Simulation summary

We ran DFT-r2SCAN on YScN2 (space group C2/m) and found that its length of lattice vector a is 17.31 Å, its b-axis lattice constant is 3.335 Å, its cell length c is 5.788 Å and its lattice angle β of the conventional cell is 109.5 deg.
When the (110) surface of zinc-blende GaAs (space group F-43m) (4.0 Å film) is calculated with DFT-r2SCAN (remark: doubtful: it includes the strain energy of another functional's geometry), the surface formation energy is 0.57 J/m2. When it is measured, the surface energy is 0.86 J/m² (zinc-blende, (110) face).
When ordered PbS0.5Se0.5(11-20) (space group R-3m) (4.3 Å film) is calculated with optB88-vdW, the valence band maximum below the vacuum level is 4.92 eV.
When Au6CdZrSe4S2 (space group P1) is calculated with DFT-PBEsol, the CBM effective mass is 0.23 m_e.
When Cr3Te(110) (space group Fm-3m) (6.3 Å film) is calculated with DFT (LDA) (remark: doubtful), the average nearest-neighbor distance is 2.435 Å, the height difference between the highest and lowest nuclei in the film is 5.976 Å and the minimum distance between any two atoms is 2.357 Å.
We ran DFT-PBE on the (001) surface of SnGeO4 (space group I41/a) (10.9 Å film) and found that its average nearest-neighbor distance is 1.876 Å, its height difference between the highest and lowest nuclei in the film is 10.23 Å and its minimum distance between any two atoms is 1.806 Å.
We ran SCAN on Al2GaAs3(010) (space group Imm2) (6.1 Å film) and found that its conduction band minimum below the vacuum level is 4.83 eV.
When a neutral Al vacancy (next to 1 Al and 3 Te) in ordered AlTe0.5Se0.5 (space group R3m) (52-atom cell, from the pure elements) is calculated with DFT (LDA) (remark: doubtful: it includes the strain energy of another functional's geometry), the formation energy is 2.18 eV.
We ran rSCAN on Li3Mg3Hg2 (space group P-6m2) (remark: doubtful) and found that its density of electronic states g(E) within roughly 0.4 eV on either side of the Fermi level is 0.318 states/eV per atom.
When MgScGaO4(11-20) (space group R3m) (8.2 Å film) is calculated with DFT-PBEsol, the average nearest-neighbor distance is 1.933 Å, the height difference between the highest and lowest nuclei in the film is 6.932 Å and the minimum distance between any two atoms is 1.831 Å.
When TiMoS2Se2 (space group P-6m2) is calculated with GFN1-xTB (tight binding), the density of electronic states g(E) within roughly 0.4 eV on either side of the Fermi level is 0.678 states/eV per atom.
When ordered PtGe0.5Si0.5(010) (space group Pmc21) (6.0 Å film) is calculated with DFT (LDA), the average nearest-neighbor distance is 2.351 Å, the height difference between the highest and lowest nuclei in the film is 4.440 Å and the minimum distance between any two atoms is 2.299 Å.